Computed values

Calculations on ordered W0.5Mo0.5Te2 (#187) with DFT-LDA yield an atomic volume of 23.8 Å^3/atom.
Calculations on Li2SrTaNbO7 (I4mm) (-1% uniaxial strain along [001]) with MACE-MPA-0 (machine-learned potential) yield an atomic volume of 12.3 Å^3/atom.
Calculations on In4GaP2As3 (Imm2) with r²SCAN+rVV10 yield an atomic volume of 25.9 Å^3/atom.
Calculations on ordered Sr0.5Ca0.5H2 (#31) with PBE+D3(BJ) yield an atomic volume of 13.0 Å^3/atom.